Formula & Space group & Method & Result \\
\hline
ZrTi5N6 & P-3m1 & GGA-PBEsol & elastic constant C33 510.0 GPa; elastic constant C44 222.8 GPa; Poisson's ratio (Hill average) 0.228; longitudinal speed of sound in a polycrystal 9.645 km/s; transverse speed of sound in a polycrystal 5.724 km/s; elastic Debye temperature 884.9 K \\
Sc2Ir3Ga & R-3m & GGA-PBEsol & elastic constant C33 322.5 GPa; elastic constant C44 56.46 GPa; Drude plasma energy (mean over directions) 4.074 eV; Drude plasma energy (in the basal plane) 3.189 eV; Drude plasma energy (along c) 5.428 eV; resistivity times mean free path, ρλ (mean over directions) 12.52 10⁻¹⁶ Ω m² \\
Ta4Al2CN & P-3m1 & GGA-PBEsol & elastic constant C33 356.5 GPa; elastic constant C44 159.8 GPa; Poisson's ratio (Hill average) 0.256; longitudinal speed of sound in a polycrystal 5.617 km/s; transverse speed of sound in a polycrystal 3.216 km/s; elastic Debye temperature 443.0 K \\
CaRhSn3 & I4mm, no. 107 & GGA-PBEsol & elastic constant C33 105.5 GPa; elastic constant C44 9.47 GPa; Drude plasma energy (mean over directions) 3.987 eV; Drude plasma energy (in the basal plane) 3.671 eV; Drude plasma energy (along c) 4.554 eV; resistivity times mean free path, ρλ (mean over directions) 20.61 10⁻¹⁶ Ω m² \\
Mg3Y2Hf & P4/mmm, no. 123 & GGA-PBEsol & elastic constant C33 57.30 GPa; elastic constant C44 53.95 GPa; Poisson's ratio (Hill average) 0.296 \\
Cs2MgI4 & I4/mmm, no. 139 & BLYP & elastic constant C33 16.40 GPa; elastic constant C44 2.95 GPa; Poisson's ratio (Hill average) 0.292; longitudinal speed of sound in a polycrystal 1.953 km/s; transverse speed of sound in a polycrystal 1.058 km/s; elastic Debye temperature 94.07 K \\
TaWMo2C4 & P3m1, no. 156 & GGA-PBEsol & elastic constant C33 885.4 GPa; elastic constant C44 234.8 GPa; Poisson's ratio (Hill average) 0.242; longitudinal speed of sound in a polycrystal 7.449 km/s; transverse speed of sound in a polycrystal 4.345 km/s; elastic Debye temperature 656.1 K \\
Sn3Ge2Si3 & P3m1 & GGA-PBEsol & elastic constant C33 127.6 GPa; elastic constant C44 27.86 GPa; Poisson's ratio (Hill average) 0.295; Vickers hardness (empirical estimate) 4.241 GPa; longitudinal speed of sound in a polycrystal 4.520 km/s; transverse speed of sound in a polycrystal 2.437 km/s \\
ordered Hf0.75Ti0.25C & I4/mmm, no. 139 & GGA-PBEsol & elastic constant C33 536.5 GPa; elastic constant C44 170.2 GPa; Poisson's ratio (Hill average) 0.201; longitudinal speed of sound in a polycrystal 6.667 km/s; transverse speed of sound in a polycrystal 4.077 km/s; elastic Debye temperature 590.4 K \\
CsF3 & R-3m, no. 166 & GGA-PBEsol & elastic constant C33 63.50 GPa; elastic constant C44 4.55 GPa; Poisson's ratio (Hill average) 0.323; longitudinal speed of sound in a polycrystal 2.798 km/s; transverse speed of sound in a polycrystal 1.430 km/s; elastic Debye temperature 179.4 K \\
AgH3N3C3O3Cl & R3m, no. 160 & GGA-PBEsol & elastic constant C33 11.08 GPa; elastic constant C44 0.94 GPa; Poisson's ratio (Hill average) 0.384 \\
Ta6Ge2P & P-62m & GGA-PBEsol & elastic constant C33 313.2 GPa; elastic constant C44 117.2 GPa; Poisson's ratio (Hill average) 0.321; longitudinal speed of sound in a polycrystal 4.853 km/s; transverse speed of sound in a polycrystal 2.491 km/s; elastic Debye temperature 329.1 K \\
SrLa2Ga3 & P4/mmm, no. 123 & HSE & elastic constant C33 77.28 GPa; elastic constant C44 34.89 GPa; Poisson's ratio (Hill average) 0.234; longitudinal speed of sound in a polycrystal 3.849 km/s; transverse speed of sound in a polycrystal 2.267 km/s; elastic Debye temperature 247.0 K \\
CsAlC2S6 & R-3, no. 148 & GGA-PBEsol & elastic constant C33 40.35 GPa; elastic constant C44 5.76 GPa; highest zone-centre vibration of the computed cell 903.8 cm⁻¹; Poisson's ratio (Hill average) 0.301; longitudinal speed of sound in a polycrystal 4.190 km/s; transverse speed of sound in a polycrystal 2.234 km/s \\
ordered W0.75Mo0.25N & P-6m2, no. 187 & GGA-PBEsol & elastic constant C33 753.0 GPa; elastic constant C44 109.3 GPa; Poisson's ratio (Hill average) 0.312; longitudinal speed of sound in a polycrystal 6.534 km/s; transverse speed of sound in a polycrystal 3.414 km/s; elastic Debye temperature 527.4 K \\
ZrAg3 & P63/mmc, no. 194 & GGA-PBEsol & elastic constant C33 217.4 GPa; elastic constant C44 44.18 GPa; Poisson's ratio (Hill average) 0.428 \\